DFT results

HSE06+D3(BJ) gives WMo₃Se₄Te₄ (P3m1, No. 156) (applied [11̄00]–[112̄0] shear of +1.12%) a calculated Eg of 0.74 eV.